First-principles data

In2AgSc3 (space group #123), (1 1 0) surface plane, 9.5 Å film
functional: LDA
remark: doubtful
DOS near EF (about ±0.2 eV): 1.035 states/eV per atom

ordered Al0.625Ga0.375As0.75Sb0.25 (space group #8)
functional: GFN1-xTB (tight binding)
mean atomic volume: 23.3 Å^3/atom

Ni7Mo (space group #187), neutral molybdenum-on-nickel antisite defect (site 3 of 3), 24-atom cell, Mo-rich
functional: vdW-DF3-opt2
remark: doubtful: it includes the strain energy of another functional's geometry
defect formation enthalpy ΔHf: 0.36 eV

AlIn2N2P (space group #6), silicon incorporated on the phosphorus sublattice (next to 4 In), 1 in 4
functional: r2SCAN
DOS near EF (about ±0.4 eV): 0.076 states/eV per atom